First-principles data

AlMe2(OiPr) adsorbed on bare Ta(110), coverage 0.81 per nm², intact
functional: r2SCAN+rVV10
remark: at best metastable, as a reacted form is lower in r2SCAN+rVV10
largest change in carbon-oxygen bond length on adsorption: 0.045 Å